Computed values

crystal & space group & observed & method & E$_{form}$ [eV per atom] \\
\hline
Ce1 Mo1 O3 & #161 & - & r²SCAN+U & -2.91 \\
La2 Li5 N4 Ni2 & #139 & - & DFT-PBE & -0.66 \\
Cs3 Sb1 & #221 & - & DFT-PBE & -0.23 \\
Hf1 Lu4 Tl3 & #140 & - & DFT (r2SCAN) & -0.30 \\
Cs2 Hf4 O9 & #12 & - & r²SCANh & -3.33 \\
Ac1 Rb1 S2 & #194 & - & hybrid DFT (HSE06) & -2.07 \\
rutile (TiO$_2$) & - & formation enthalpy -226 kcal/mol, or -3.27 eV/atom (rutile, 298 K) & DFT (r2SCAN) & -3.31 \\
H2 O3 V1 & #44 & - & r²SCAN+U+rVV10 & -1.78 \\